- interstitial O in amorphous In-Ga-Zn oxide (In:Ga:Zn = 2:1:2), at a site where it rests at charge 0 as a peroxide ion, with O bonded to Ga at 1.98 Å, In at 2.24 Å, and O bonded to Zn at 1.95 Å, Zn at 1.99 Å: HISS (remark: a learned potential made the glass; not checked against measurements, and a related check on crystals missed; a single hole may be bound too weakly; one site in one model; a lower form of another sort isn't counted) transition level below conduction band (0/-1) 0.57 eV, transition level below conduction band (-1/-2) 1.93 eV, transition level above valence band (0/-1) 2.57 eV, transition level above valence band (-1/-2) 1.21 eV